{"formula": "amorphous SiO2 after drying, with 1.4 free OH/nm² and exposed, strained Si centers", "case": "C atom (bonded to 3 H and C) of intact adsorbed HexSH, coverage 0.69 per nm²", "xc": "r²SCAN on r²SCAN+rVV10 geometries", "remark": "one small patch, and a learned potential made the glass; the surface is metastable, as it has a lower form", "Bader atomic charge q(C) in the electronic ground state [e]": 0.02, "q_Bader(C) with the core hole (hole charge included) [e]": -1.08, "Bader electrons gained by the adsorbate upon core-hole creation (overestimates the charge transfer)": 0.04}
{"formula": "cubic silicon carbide", "sg": "F-43m", "case": "carbon replacing silicon at the intrinsic stacking fault on the (111) plane, charge 0", "xc": "r²SCAN (VASP)", "Bader charge of C at the site nearest the fault plane [e]": 0.1, "nearest-neighbor C–C distance at the site closest to the fault plane [Å]": 1.677, "off-center displacement of C at the site closest to the fault plane [Å]": 0.00, "Bader charge of C far from the fault [e]": 0.1, "closest C–C contact distance (site distant from the fault plane) [Å]": 1.678, "off-center displacement of C far from the fault [Å]": 0.00}
{"formula": "clean Mo(110)", "case": "C atom (bonded to H, O and 2 C) of intact adsorbed iPrOH, coverage 0.89 per nm²", "xc": "r²SCAN on r²SCAN+rVV10 geometries", "Bader atomic charge q(C) in the electronic ground state [e]": 0.38, "q_Bader(C) with the core hole (hole charge included) [e]": -0.67, "Bader electrons gained by the adsorbate upon core-hole creation (overestimates the charge transfer)": 0.53}
{"formula": "gaseous aniline", "case": "C atom (bonded to H and 2 C; C-C 1.39 Å; the lower in binding energy of 2 such), isolated molecule", "xc": "r²SCAN on r²SCAN+rVV10 geometries", "Bader atomic charge q(C) in the electronic ground state [e]": -0.18, "q_Bader(C) with the core hole (hole charge included) [e]": -1.28}
{"formula": "Ru(0001), with a quarter layer of O in hcp hollows (2×2)", "case": "C atom (bonded to 3 H and Al; one of 2 alike) of intact adsorbed AlMe2(OiPr), coverage 0.99 per nm²", "xc": "r²SCAN on r²SCAN+rVV10 geometries", "Bader atomic charge q(C) in the electronic ground state [e]": -0.70, "q_Bader(C) with the core hole (hole charge included) [e]": -1.36, "Bader electrons gained by the adsorbate upon core-hole creation (overestimates the charge transfer)": 0.27}
{"formula": "non-crystalline HfO2 carrying 6.7 OH per nm² of surface", "case": "C atom (bonded to 3 H and N; one of 8 alike) of intact adsorbed Sn(NMe2)4, coverage 0.84 per nm²", "xc": "r²SCAN on r²SCAN+rVV10 geometries", "remark": "one small patch, and a learned potential made the glass; at best metastable, as a reacted form is lower; a bond of the surface opens", "Bader atomic charge q(C) in the electronic ground state [e]": 0.46, "q_Bader(C) with the core hole (hole charge included) [e]": -0.71, "Bader electrons gained by the adsorbate upon core-hole creation (overestimates the charge transfer)": 0.11, "initial-state ΔBE(C 1s) range across like atoms (max − min) [eV]": 0.62}
{"formula": "gaseous isobutane", "case": "C atom (bonded to 3 H and C; one of 3 alike), isolated molecule", "xc": "r²SCAN on r²SCAN+rVV10 geometries", "Bader atomic charge q(C) in the electronic ground state [e]": -0.07, "q_Bader(C) with the core hole (hole charge included) [e]": -1.10}
{"formula": "bare Ir(111)", "case": "C atom (in C8H13Pt; bonded to H and 2 C, and to Ir of the surface; one of 2 alike) of the adsorbed product of the step Pt(MeCp)Me3 → Pt(MeCp)Me2* + Me*, coverage 0.98 per nm²", "xc": "r²SCAN on r²SCAN+rVV10 geometries", "remark": "the product may have lower forms", "Bader atomic charge q(C) in the electronic ground state [e]": -0.07, "q_Bader(C) with the core hole (hole charge included) [e]": -1.06, "Bader electrons gained by the adsorbate upon core-hole creation (overestimates the charge transfer)": 0.93}
{"formula": "bare CoSi2(111), ending in a Si-Co-Si trilayer", "case": "C atom (in CH3; bonded to 3 H, and to Si of the surface) of reacted ZnMe2 (split into CH3Zn (on Co) and CH3 (on Si)), coverage 0.91 per nm²", "xc": "r²SCAN on r²SCAN+rVV10 geometries", "remark": "other products may be lower", "Bader atomic charge q(C) in the electronic ground state [e]": -0.75, "q_Bader(C) with the core hole (hole charge included) [e]": -1.37, "Bader electrons gained by the adsorbate upon core-hole creation (overestimates the charge transfer)": 0.43}
{"formula": "OH/H-terminated Si(100)-(2×1) (one of each per dimer, all OH on the same side of the dimer row)", "case": "C atom (in C2HF3O2; bonded to 3 F and C) of reacted CF3COOH (inserted into a surface Si-Si bond), coverage 0.85 per nm²", "xc": "r²SCAN on r²SCAN+rVV10 geometries", "remark": "other products may be lower", "Bader atomic charge q(C) in the electronic ground state [e]": 1.82}
{"formula": "TiN(100) (clean surface)", "case": "C atom (in C4H12NSi; bonded to 3 H and Si; one of 2 alike) of the adsorbed product of the step SiMe2(NMe2)2 → SiMe2(NMe2)* + NMe2*, coverage 0.86 per nm²", "xc": "r²SCAN on r²SCAN+rVV10 geometries", "remark": "the product may have lower forms; the hole is probably overscreened in this small cell", "q_Bader(C) with the core hole (hole charge included) [e]": -1.35, "Bader electrons gained by the adsorbate upon core-hole creation (overestimates the charge transfer)": 0.63}
{"formula": "clean Cu(111)", "case": "C atom (bonded to 3 H and C) of intact adsorbed EtCOOH, coverage 1.14 per nm²", "xc": "r²SCAN on r²SCAN+rVV10 geometries", "Bader atomic charge q(C) in the electronic ground state [e]": 0.05}